Computed values

hybrid DFT (HSE06) gives a neutral Ga-on-In antisite (next to 4 As) in In3GaAs3Sb (space group Amm2) (32-atom cell) a computed largest gap near E_F of 0.247 eV and a computed electronic gap between occupied and empty levels of 0.247 eV.

DFT (r2SCAN) predicts that Sb substituting for S (site 2 of 3) in Bi3PS3 (space group P21/m) (1 in 12) (remark: doubtful: the cells may differ in a second way, such as a distortion that only some of them made, so their differences needn't come from the stated change) has a computed largest gap near E_F of 0.739 eV.